crystal, symmetry, method, double refraction, optical refractive index, experimental value
NaI (sodium iodide), F-43m, "r²SCAN, of the electrons alone, at long wavelengths", 0.000, 1.592, "NaI (Fm-3m): refractive index = 1.85 (298 K, Tl-activated)"